DFT results

| crystal | symmetry | case | functional | remark | specific surface energy [J/m2] |
|---|---|---|---|---|---|
| CoRuY2(110) | Fm-3m | t_film = 11.8 Å | HSE06 | doubtful: it includes the strain energy of another functional's geometry | 0.58 |
| I3InSn(001) | C2/m | t_film = 11.6 Å | r²SCAN+SOC | doubtful: it includes the strain energy of another functional's geometry | 0.05 |
| AsCoMg(010) | Pnma | t_film = 5.9 Å | HSE06 | doubtful: it includes the strain energy of another functional's geometry | 1.28 |
| CaTl3(311) | Pm-3m | t_film = 5.7 Å | r2SCAN | doubtful: the cells may differ in a second way, such as a distortion that only some of them made, so their differences needn't come from the stated change | 0.46 |